Calculated properties

At the PBEsol on rescaled r2SCAN geometries level, a substrate-free layer, 0.67 nm thick, parallel to the (111) plane of cubic iridium (Ir) [#225] (3 atomic layers, with 7.8 Cl atoms/nm² adsorbed in an ordered layer on the top face) (remark: not checked against measurements; the adsorbed atoms are so close that they probably repel and overlap) shows an E_ads per Cl atom (vs. ½ Cl2, negative = exothermic, ZPE excluded) of -1.27 eV.
At the r2SCAN-D4/SMD//B3LYP-D4 level, hydrolytic cleavage of the silicon–oxygen bond of the SiO2 model compound SiF3-OSiH3 by H2O in an aqueous medium (3 further explicit waters, in pure water, associative path) (remark: this method missed its lab check; in ωB97M-V/SMD it lies below a neighboring minimum, so is no barrier from that side) shows a ΔG of TS2 vs. separated reactants (H transfer, 25 °C) of -1.3 kJ/mol.
According to r2SCAN+rVV10, the etch step HCl(g) → Cl (on 3 Cu) + H (on 3 Cu) (HCl breaking its H-Cl bond) on bare Cu(111) (0.88 nm² cell) (remark: not checked against measurements) has an adsorption energy of the reactant in the initial state, negative when bound of -0.24 eV and a ΔE from the separated reactants to the product of -1.65 eV.
According to one-shot HSE06 on r2SCAN+rVV10 orbitals and geometries, a free-standing (100) slab of tetragonal (P42/nmc) Hf0.5Zr0.5O2 with 10 cation layers (indexed on a 3.6 × 3.6 × 5.2 Å cell, Hf and Zr in alternate planes, bare) (remark: not checked against measurements; it may have no barrier to the lower form; only metastable; the k-mesh can miss a band edge) has an EA (bulk band edge, mean of both faces) of 1.78 eV.
According to DFT (r2SCAN), a Zn atom (neighbours O at 1.89, 1.95 and 1.99 Å; nearest metal In at 2.80 Å; 1.53 Å from the defect) at an O vacancy (charge +1; the missing O was bonded to 1 In and 2 Zn; nearest metals Zn at 1.5 Å, In at 2.0 Å, Zn at 2.6 Å, Zn at 3.3 Å and Zn at 3.4 Å) in amorphous oxide with a metal composition of In:Ga:Zn = 2:1:3 (remark: not checked against measurements; a learned potential made the glass; it may ionize in a larger cell; the isotropic part lacks core polarization; this form is never the stable one in HSE06) has an isotropic value of the ⁶⁷Zn hyperfine A tensor of 66.7 MHz, a principal value of A(⁶⁷Zn) with the smallest magnitude of 58.4 MHz, a ⁶⁷Zn HFC tensor principal value of intermediate magnitude of 63.4 MHz and a principal value of A(⁶⁷Zn) with the largest magnitude of 78.3 MHz.
At the harmonic transition-state theory on r2SCAN+rVV10//rev-vdW-DF2 level, the loss of one Cl atom from adsorbed AlClI2 to the Al/Rh-terminated RhAl(110) surface, leaving AlI2* and Cl* (remark: the same calculation in rev-vdW-DF2 missed its lab check on barriers; a pose with a barely broken bond is lower; the saddle has no imaginary mode on a rigid slab) shows a log₁₀ of the forward rate constant k_f (s⁻¹) at 200 °C of 11.7, a log₁₀ of the forward rate constant k_f (s⁻¹) at 300 °C of 11.8, a log₁₀ of the forward rate constant k_f (s⁻¹) at 400 °C of 11.9 and a base-10 logarithm of the per-site reverse rate constant in s⁻¹ at 300 °C and unit coverages of 11.5.
According to transition-state theory on r2SCAN+rVV10, HfCl4 adsorbed on a full inhibitor layer of butanethiol (bound by BuSH → C4H9S* + H*; 5.1 per nm²), less one molecule per cell, on clean TiSi2(001) with the C54 structure (1.57 nm² cell) (remark: not checked against measurements; it binds more strongly between the inhibitors; rates may be too high at low temperature; the slab has a lower form; with estimated vibrations) has an Arrhenius desorption activation energy of the intact molecule at 250 °C of 0.40 eV, a log10(ν_des / s⁻¹) for desorption of the intact molecule at 250 °C of 16.5, a common logarithm of k_des in s⁻¹ for the molecularly adsorbed species leaving intact at 150 °C of 11.7 and a common logarithm of k_des in s⁻¹ for the molecularly adsorbed species leaving intact at 250 °C of 12.7.
At the HISS level, interstitial O in a-InGaZnO4 at a reduced density of 4.75 g/cm³ (at a site where it rests at charge 0 as a peroxide ion, with O bonded to Ga at 1.91 Å, In at 2.21 Å, and O bonded to Zn at 2.06 Å, In at 2.22 Å, Fermi level at the conduction band minimum, against ½O2) (remark: a learned potential made the glass; not checked against measurements, and a related check on crystals missed; a single hole may be bound too weakly; one site in one model; a lower form of another sort isn't counted) shows an E^f (q = -1) of -0.38 eV.
At the HSE06-D3(BJ)//r2SCAN+rVV10 level, the reaction Sn* + 4 F* + HCl(g) → Sn vacancy + SnF3Cl(g) + HF(g) at a top Sn atom (originally bonded to 5 O and 1 F) on rutile SnO2(110) fluorinated to a coverage of 9.3 F atoms/nm² (1.29 nm² cell) (remark: r2SCAN+rVV10 missed its lab check on which materials etch; sensitive to the slab's thickness) shows an overall ΔE per removed atom of 5.24 eV.
According to RPBE + defect scattering theory, an oxygen interstitial defect in tetragonal copper dialuminide (CuAl2) [#140] (remark: not checked against measurements) has an average residual resistivity per at.% over crystal directions, dilute limit of 7.55 μΩ cm per at.%.
At the r2SCAN-D4//ωB97X-D3(BJ) level, ZnH⁻ formation through loss of neutral CF3 in DEA to gaseous ZnH(CF3) (remark: not checked against measurements) shows a thermochemical threshold E_th(0 K) of 2.18 eV.
According to DFT (r2SCAN), H_O (one H on an O site) in amorphous In-Ga-Zn oxide with In:Ga:Zn = 10:1:1 (mean over sites, Fermi level at the conduction band minimum, against ½O2 and ½H2) (remark: a learned potential made the glass; not checked against measurements; some of its traps are shallow in r2SCAN, and may ionise in a larger cell) has an E^f (q = -1) of 5.23 eV.
According to r2SCAN+rVV10, wurtzite BeO with Zn on 50% of the cation sites (stress-free, one quasi-random Be24Zn24O48 cell, single domain) has a clamped-ion piezoelectric stress constant e33 of -0.60 C m⁻², an internal-strain contribution to the piezoelectric constant e33 of 1.75 C m⁻² and a clamped-ion C33 of 399 GPa.
At the hybrid DFT (HSE06) level, a palladium-for-hafnium substitution in monoclinic hafnium dioxide [#14] (net spin 1 μB at charge -1 and 0 μB at charge -2, in a metastable form at charge -2) (remark: a lower electronic state was found; such values missed their lab check) shows a PL band width W(0 K) for electron capture by the -1 state of 0.53 eV.
At the PBEsol ΔSCF on r2SCAN+rVV10 geometries level, an N atom (in C4H13N2Si; bonded to 2 C and Si; one of 2 alike) of the adsorbed product of the step N-H* + SiH(NMe2)3 → N-SiH(NMe2)2* + HNMe2 on (0001) surface of β-Si3N4 with NH2 and NH coverages of 6.0 and 6.0 nm⁻² (coverage 0.67 per nm²) (remark: not checked against measurements; the product may have lower forms) shows a N 1s core-level shift relative to N bonded to 2 C and Si in gas-phase SiH(NMe2)3 of -1.14 eV.
At the scalar-relativistic r2SCAN level, the Se + Ag system (two neutral atoms in free space) (lowest electronic state found) shows a HOMO level at 2.2 Å separation of -5.24 eV.